clean TiN(100) surface after addition of 11.2 H/nm², recoil ejection of TiH from the surface, outward-normal kick to TiH (4× Ti-N, 1× Ti-H surface bonds, Ti at −2.67 Å relative to the highest atom), 0.71 nm² cell area, 0 K, one trajectory, 8.857 eV recoil | r2SCAN molecular dynamics | vertical displacement of TiH at 8.8 fs 0.510 Å | vertical displacement of TiH at 19.24 fs 1.06 Å | vertical displacement of TiH at 29.63 fs 1.53 Å | vertical displacement of TiH at 43.13 fs 2.03 Å | vertical displacement of TiH at 59.63 fs 2.51 Å | vertical displacement of TiH at 80.63 fs 3.01 Å